Computed values

* wurtzite ZnO (P63mc), Sb on Zn's site, charge +2, spin 1/2, about C3v symmetry, nucleus: Zn with 4 O at 1.93 to 2.08 Å, 3.35 Å from the atom with the most spin, mean of 6 alike: PBEsol on HSE06 geometries (remark: this charge is never the stable one) CQ(⁶⁷Zn) 21.7 MHz, Voronoi spin population of the atom 0.005 electrons
* monoclinic GaInO4Zn (P2/m, #10), N_{O}, Ga and Zn ordered in rows, charge 0, spin 1/2, on the O site with 2 Ga and 2 Zn at a mean 2.03 Å, about Cs symmetry, nucleus: Zn with 4 O at 1.95 to 1.99 Å, 2.5 Å from the atom with the most spin: HSE06 CQ(⁶⁷Zn) -6.05 MHz, quadrupolar asymmetry parameter ηQ 0.83, Voronoi spin population of the atom 0.018 electrons, s-orbital spin population in the atom's PAW sphere -0.004 electrons, atomic p spin population ρp (PAW sphere) -0.002 electrons, atomic d spin population ρd (PAW sphere) 0.017 electrons